DFT results

GeNb2Te4 in C2/m | HSE06 hybrid DFT | computed electronic band gap 0.0 eV
InGaSbAs in P3m1, start: HSE06 | GW (G₀W₀@HSE06) | computed electronic band gap 0.6 eV